Computed values

| Compound | Symmetry | System | Theory | Remark | Result |
|---|---|---|---|---|---|
| SnCu3 | I4/mmm, tetragonal | - | HSE03 | - | density of states within about 0.4 eV of the Fermi energy 0.227 states/eV per atom |
| Pb2CdBeAs4 | C2, monoclinic | - | EV93 | - | density of states within about 0.4 eV of the Fermi energy 0.112 states/eV per atom |
| Al5In3N6P2 | P3m1, trigonal | neutral missing aluminum atom (VAl) (site 1 of 5), calculated in a cell of 64 atoms | r2SCAN+D3(BJ) | - | density of states within about 0.4 eV of the Fermi energy 0.137 states/eV per atom |
| AgAl4 | I4/mmm | Li substituting for Ag, 1 in 5 | r2SCAN+rVV10 | doubtful | density of states within about 0.4 eV of the Fermi energy 0.314 states/eV per atom |
| SnGe3Si10 | R3m, rhombohedral | neutral missing silicon atom (VSi) (site 4 of 10), calculated in a cell of 42 atoms | HSEsol | - | density of states within about 0.4 eV of the Fermi energy 0.115 states/eV per atom |
| Fe4MnTi | F-43m, cubic | - | r²SCAN | doubtful | density of states within about 0.4 eV of the Fermi energy 0.676 states/eV per atom; spin polarisation in the vicinity of the Fermi level -6.50 %; largest atomic spin magnetic moment 3.643 Bohr magnetons |
| Ga3Ti10As3 | P-62m, hexagonal | neutral gallium antisite on the titanium site (GaTi) (next to 3 As, 3 Ga and 2 Ti), calculated in a cell of 48 atoms | HSE12 | - | density of states within about 0.4 eV of the Fermi energy 0.389 states/eV per atom |
| Al3IrRu2Sc3 | P-62m, hexagonal | neutral missing scandium atom (VSc), calculated in a cell of 27 atoms | LDA | - | density of states within about 0.4 eV of the Fermi energy 0.594 states/eV per atom |